According to HSE12s, a neutral Si vacancy in Sr3VSi2O8 in P-3m1 (42-atom cell) (remark: doubtful) has a calculated largest gap near EF of 2.513 eV.
According to HSE06 hybrid DFT, O6 Sc1 Y3 in Cmc2₁ has a calculated largest gap near EF of 5.434 eV and a calculated gap between the highest occupied and lowest unoccupied levels of 5.434 eV.
At the HSE06 hybrid DFT level, Se on the O site (Se_O) (next to 2 Ta) in pyrochlore Ca₂Ta₂O₇ (1 in 28) shows a calculated largest gap near EF of 3.031 eV and a calculated gap between the highest occupied and lowest unoccupied levels of 3.031 eV.
At the HSE06 hybrid DFT level, Bi on the Nb site (Bi_Nb) (site 1 of 2) in Ge1 Nb2 O6 in Cc (25% Bi) shows a calculated largest gap near EF of 1.367 eV and a calculated gap between the highest occupied and lowest unoccupied levels of 1.367 eV.
At the HSE06 hybrid DFT level, Se on the Sn site (Se_Sn) in chalcopyrite CdSnP₂ in I4̄2d (1 in 8) shows a calculated largest gap near EF of 0.717 eV and a calculated gap between the highest occupied and lowest unoccupied levels of 0.717 eV. In the lab, undoped CdSnP2 (chalcopyrite, I-42d) shows a band gap of 1.17 eV (direct, lowest interband transition A).
According to DFT-LDA, S on the O site (S_O) (1-fold site) in In1 Mo2 O8 Rb1 in P3̄m1 (1 in 24) has a calculated largest gap near EF of 3.069 eV and a calculated gap between the highest occupied and lowest unoccupied levels of 3.069 eV.
According to HSE06 hybrid DFT, a neutral O vacancy (next to 2 In, 1 Mg and 1 Zn) in MgZnIn4O8 in R3m (28-atom cell) has a calculated largest gap near EF of 1.015 eV and a calculated gap between the highest occupied and lowest unoccupied levels of 1.002 eV.
According to CAM-B3LYP, Hf2 S4 Se2 Zr1 in P3m1 has a calculated largest gap near EF of 3.869 eV and a calculated gap between the highest occupied and lowest unoccupied levels of 3.869 eV.
According to DFT (PBEsol), Ga substituting for Hg in Li2HgBr4 in P-42m (1 in 4) has a calculated largest gap near EF of 1.979 eV and a calculated gap between the highest occupied and lowest unoccupied levels of 0.000 eV.
At the r²SCAN+D3(BJ) level, geikielite (MgTiO3) in R-3 shows a calculated largest gap near EF of 4.080 eV and a calculated gap between the highest occupied and lowest unoccupied levels of 4.080 eV. Experiment gives it a band gap of 3.7 eV (298 K).
According to HSE06 hybrid DFT, a neutral Te-site vacancy (V_Te) (next to 5 Pb and 1 Sn) in Pb3 Sn1 Te4 in Cmmm (32-atom cell) has a calculated largest gap near EF of 0.459 eV and a calculated gap between the highest occupied and lowest unoccupied levels of 0.459 eV.
At the HSE06 hybrid DFT level, As2 Cu1 Mn2 O8 in P1̄ (remark: doubtful) shows a calculated largest gap near EF of 2.347 eV.